DFT results

Crystal	Space group	Case	Theory	Result	observed
Y2Cr3Ge	C2, #5	-	DFT (r2SCAN)	volumetric mass density 5.63 g cm⁻³; energy above the lowest-energy combination of other phases 279 meV per atom; cohesive energy (E_coh) 3.90 eV/atom; density of states at the Fermi level 0.72 per eV per atom	-
CoSn2Si2	P1, #1	spin polarization neglected	DFT (r2SCAN)	volumetric mass density 5.16 g cm⁻³; cohesive energy (E_coh) 4.28 eV/atom; density of states at the Fermi level 0.234 per eV per atom	-
NiAs-type aluminum arsenide	-	spin polarization neglected	r2SCAN+rVV10	volumetric mass density 4.71 g cm⁻³; cohesive energy (E_coh) 3.72 eV/atom; density of states at the Fermi level 0.14 per eV per atom	AlAs (cubic, F-43m): density 3.76 g/cm³ (300 K); AlAs (zincblende, F-43m): cohesive energy 774 kJ/mol (298 K, atomization enthalpy from thermochemical data)
Y2GaP3	R3m, #160	-	r2SCAN+rVV10	volumetric mass density 4.20 g cm⁻³; energy above the lowest-energy combination of other phases 234 meV per atom; cohesive energy (E_coh) 4.92 eV/atom	-
GeTcO4	P21/c	-	DFT (r2SCAN)	volumetric mass density 6.34 g cm⁻³; energy above the lowest-energy combination of other phases 21 meV per atom; cohesive energy (E_coh) 5.28 eV/atom	-
CuRhTiO4	P4122, #91	-	r2SCAN+U	volumetric mass density 6.08 g cm⁻³	-
BaFe2TiO6	C2/m, #12	-	r2SCAN+U	volumetric mass density 4.99 g cm⁻³	-
Be2TiO4	C2/c, #15	-	DFT (r2SCAN)	volumetric mass density 3.68 g cm⁻³; energy above the lowest-energy combination of other phases 101 meV per atom; cohesive energy (E_coh) 6.40 eV/atom	-
MnFe6(PO4)8	P1, #1	-	r2SCAN+U	volumetric mass density 3.51 g cm⁻³	-
Co2Ge	Fmmm	-	DFT (r2SCAN)	volumetric mass density 8.62 g cm⁻³; cohesive energy (E_coh) 4.21 eV/atom; density of states at the Fermi level 0.304 per eV per atom	Co2Ge (hexagonal, P63/mmc): density 8.91 g/cm³ (theoretical)
K5HfO3N	P21/c	-	DFT (r2SCAN)	volumetric mass density 2.27 g cm⁻³; energy above the lowest-energy combination of other phases 38 meV per atom; cohesive energy (E_coh) 4.03 eV/atom; density of states at the Fermi level 0.20 per eV per atom	-
V2SF4	P4/nmm, #129	-	DFT (r2SCAN)	volumetric mass density 3.33 g cm⁻³; energy above the lowest-energy combination of other phases 173 meV per atom; cohesive energy (E_coh) 4.88 eV/atom	-